{"formula": "ordered Lu2Pt2Al0.5Ga0.5", "sg": "C2/m, No. 12", "xc": "r²SCAN", "mean density of states in a window of roughly ±0.4 eV centred on EF [states/eV per atom]": 0.559, "highest zone-center phonon frequency of the computed cell [1/cm]": 352.5, "energy relative to the composition-weighted average of Lu2Pt2Al and Lu2Pt2Ga in their Immm forms [meV atom⁻¹]": -2.064}
{"formula": "HfMoGe", "sg": "Pnma, No. 62", "case": "+4.5% biaxial strain in (100), no Poisson relaxation", "xc": "WC", "mean density of states in a window of roughly ±0.4 eV centred on EF [states/eV per atom]": 0.539}
{"formula": "ZrV2N3", "sg": "P4/nmm, No. 129", "case": "cell parameters taken from ZrTi2N3", "xc": "PBEsol", "mean density of states in a window of roughly ±0.4 eV centred on EF [states/eV per atom]": 0.735}
{"formula": "HfTa3Pd2Sb6", "sg": "Fmm2, No. 42", "xc": "PBEsol", "mean density of states in a window of roughly ±0.4 eV centred on EF [states/eV per atom]": 0.588, "Hill-averaged shear modulus GH [GPa]": 52.36, "Young's modulus (Voigt–Reuss–Hill average) [GPa]": 139.2, "highest zone-center phonon frequency of the computed cell [1/cm]": 218.8, "energy relative to the composition-weighted average of Ta2PdSb3 and Hf2PdSb3 in their P-4m2 forms [meV atom⁻¹]": 5.597, "Poisson's ratio (Hill)": 0.330}
{"formula": "ZrSc2Pt3Pd3In3", "sg": "Imm2, No. 44", "case": "(100)-plane biaxial strain: +1%", "xc": "r²SCAN", "mean density of states in a window of roughly ±0.4 eV centred on EF [states/eV per atom]": 0.490, "E_strain [meV atom⁻¹]": 2.393, "average in-plane stress (σxx + σyy)/2 (tensile > 0) [GPa]": 2.110}
{"formula": "Ge3BiGaTe6", "sg": "R3m, No. 160", "xc": "HSE06", "mean density of states in a window of roughly ±0.4 eV centred on EF [states/eV per atom]": 0.250}
{"formula": "Si2CGe", "sg": "P3m1, No. 156", "xc": "r²SCAN", "mean density of states in a window of roughly ±0.4 eV centred on EF [states/eV per atom]": 0.145}
{"formula": "CrPd2Ni3P3", "sg": "Amm2, No. 38", "xc": "HSEsol", "mean density of states in a window of roughly ±0.4 eV centred on EF [states/eV per atom]": 0.277, "near-EF spin polarization [%]": -10.09, "largest local magnetic moment (spin contribution) [μ_B]": 2.836, "energy relative to the composition-weighted average of PdNiP and CrNiP in their P-62m forms [meV atom⁻¹]": 11.41}